First-principles data

Ag2 As1 B1 Pd6 [No. 148] was studied in r²SCAN, where its average Pd Bader charge equals -0.11 e, its average Ag Bader charge equals 0.15 e, its average B Bader charge equals 0.29 e and its average As Bader charge equals 0.06 e. Mg2Pt5Si3 [Cmc21] was studied in r²SCAN, where its intraband plasma frequency equals 3.22 eV, its rms band velocity at the Fermi level equals 4.75 ×10⁵ m/s, its λ × ρ0 equals 24.1 ×10⁻¹⁶ Ω m², its ωp,min equals 2.29 eV, its ωp,max equals 3.70 eV and its product of bulk resistivity and mean free path (ρ0λ) along the optimal axis equals 18.8 ×10⁻¹⁶ Ω m². MnNbO4 [C2/m] was studied in r2SCAN+U, where its C46 equals -2.0 GPa. Within r²SCAN, As2 Pd6 Zn1 [No. 12] is found to have an average Bader volume per Pd atom of 16.0 Å^3, an average Bader volume per Zn atom of 10.7 Å^3 and an average Bader volume per As atom of 14.6 Å^3. Within r²SCAN, K6InO4 [P63mc] is found to have a reflectance dip wavelength of 680 nm and a reflectivity at the dip wavelength of 1 %. Ac2 In1 K3 S6 [No. 12] was studied in r2SCAN+rVV10 shifted to the HSE06 gap, where its refractive index along c* at a wavelength of 589 nm equals 2.18, its refractive index n along [010] at λ = 589 nm equals 2.33 and its refractive index na at 589 nm equals 2.33. Within r2SCAN+rVV10, Ca1 Hg1 Na1 Sb1 [No. 216] is found to have an energy separation between the two highest valence bands of 1.01 eV. Within r2SCAN+rVV10, Rb2 S4 Sr1 Th1 [No. 10] is found to have a conduction-band density-of-states effective mass of 0.92 m_e, an electron effective density of states (Nc) at room temperature of 2.2e+19 per cm³, a gap to the next-higher conduction band of 0.92 eV, a hole effective mass mp* of 1.3 m_e, a hole density-of-states effective mass of 1.6 m_e and a valence band effective density of states Nv at room temperature of 5.3e+19 per cm³. Within r²SCAN, Li7 Nb1 O6 [No. 146] is found to have an energy separation between the two highest valence bands of 0.07 eV. Within r2SCAN+U, Co1 F6 Li2 Zn1 [No. 146] is found to have a site-resolved magnetic moment (Co) of 2.63 Bohr magnetons. In4 La2 Pt3 [No. 62] was studied in r²SCAN, where its partial DOS of La 5d states at EF per eV and La atom equals 0.55, its partial DOS of La 4f states at EF per eV and La atom equals 0.083, its partial DOS of Pt 5d states at EF per eV and Pt atom equals 0.19, its partial DOS of In 5s states at EF per eV and In atom equals 0.046 and its partial DOS of In 5p states at EF per eV and In atom equals 0.39. Within r2SCAN+rVV10, Mo2Se3S [P-6m2] is found to have an in-plane (ab) hole effective mass of 0.84 m_e and a hole effective mass along [001] of 1.4 m_e. MnPo2O6 [P21/c] was studied in r2SCAN+U, where its average Bader volume per Mn atom equals 6.4 Å^3, its average Bader volume per Po atom equals 17.6 Å^3 and its average Bader volume per O atom equals 14.0 Å^3. Ba6 Br3 I1 Rh2 [No. 12] was studied in r2SCAN+rVV10, where its heat of formation equals -1.34 eV per atom. Ba2 Bi2 S5 [No. 12] was studied in HSE, where its calculated direct band gap equals 2.07 eV, its calculated Eg^SOC equals 1.29 eV and its calculated Eg^dir (with SOC) equals 1.31 eV. C17H10BrNO3 [No. 2] was studied in r2SCAN+rVV10, where its energy separation between the two highest valence bands equals 0.05 eV. Within r²SCAN, Ac1 Al1 Cu2 [No. 166] is found to have a spectral reflectance R(λ) at 450 nm of 40 %, a spectral reflectance R(λ) at 550 nm of 61 %, a spectral reflectance R(λ) at 633 nm of 71 % and a spectral reflectance R(λ) at 650 nm of 70 %. Within r²SCAN, Se2 Si1 Y3 [No. 71] is found to have an intraband plasma frequency of 3.91 eV, an rms band velocity at the Fermi level of 7.20 ×10⁵ m/s, a λ × ρ0 of 23.7 ×10⁻¹⁶ Ω m², an ωp,min of 3.58 eV, an ωp,max of 4.33 eV and a product of bulk resistivity and mean free path (ρ0λ) along the optimal axis of 20.6 ×10⁻¹⁶ Ω m². Within r2SCAN+U, F4 Li1 V1 [No. 14] is found to have a conduction-band density-of-states effective mass of 22 m_e, an electron effective density of states (Nc) at room temperature of 2.5e+21 per cm³, a CB1–CB2 separation within the CBM spin channel of 0.00 eV, an E_CBM(opposite spin) − E_CBM of 1.23 eV, a hole effective mass mp* of 9.7 m_e and a hole density-of-states effective mass of 8.3 m_e. Ca1 Ni1 Si1 [No. 12] was studied in r²SCAN, where its n(Ni 3d) per atom summed over filled states equals 9.0, its centre of gravity of the occupied Ni 3d states with respect to the Fermi energy equals -2.12 eV, its n(Si 3p) per atom summed over filled states equals 3.5 and its centre of gravity of the occupied Si 3p states with respect to the Fermi energy equals -3.13 eV. Within r²SCAN, Al4 Mn1 Ni3 [No. 123] is found to have an atomic volume of 12.2 Å3/atom. Ag1 Sc6 Te2 [No. 189] was studied in r²SCAN, where its average Sc Bader charge equals 1.15 e, its average Ag Bader charge equals -2.95 e and its average Te Bader charge equals -1.98 e. Within r²SCAN, Ir1 Nb1 Zn1 [No. 189] is found to have a DOS at the Fermi level of 0.75 per eV per atom. N1 Rh1 Ti2 [No. 166] was studied in r²SCAN, where its shortest Ti–N distance equals 2.08 angstrom and its shortest Ti–Rh distance equals 2.69 angstrom. Within r²SCAN, LuCuAl [P-62m] is found to have a magnitude of the Al quadrupole coupling constant of 1.89 MHz and a frequency of the uppermost Al NQR line of 0.567 MHz. Cl6 In1 Sb1 [No. 143] was studied in r2SCAN+rVV10 shifted to the HSE06 gap, where its ordinary index no at 589 nm (E ⊥ c) equals 2.11 and its c-axis refractive index at 589 nm equals 2.05. Within r²SCAN, Ca7 Ga3 N2 [No. 65] is found to have a real permittivity ε′ at 633 nm of 3.8 and an ε″(633 nm) of 12. Within r²SCAN, Ru1 Sc2 Zn4 [No. 129] is found to have an average Sc Bader charge of 1.50 e, an average Ru Bader charge of -1.04 e and an average Zn Bader charge of -0.49 e. As4 Ni1 Pd1 [No. 14] was studied in r²SCAN, where its spectral reflectance R(λ) at 450 nm equals 62 %, its spectral reflectance R(λ) at 550 nm equals 59 %, its spectral reflectance R(λ) at 633 nm equals 58 % and its spectral reflectance R(λ) at 650 nm equals 58 %. Within r²SCAN, Ta3Se4 [C2/m] is found to have a bulk modulus K of 99 GPa. Within r²SCAN, Ba16 N19 Nb5 [No. 2] is found to have a n(Ba 5p) per atom summed over filled states of 5.9, a mean energy of the filled barium 5p states measured from the valence band edge of -12.32 eV, a n(Nb 4d) per atom summed over filled states of 3.4, a mean energy of the filled niobium 4d states measured from the valence band edge of -2.38 eV, a n(N 2p) per atom summed over filled states of 4.4 and a mean energy of the filled nitrogen 2p states measured from the valence band edge of -1.39 eV. Mg1 Ni8 Y3 [No. 160] was studied in r²SCAN, where its abs. cross section per particle volume (small sphere in water, 400–700 nm) equals 17 μm²/μm³ and its abs. cross section per particle volume (small sphere in water, 700–1350 nm) equals 4.4 μm²/μm³.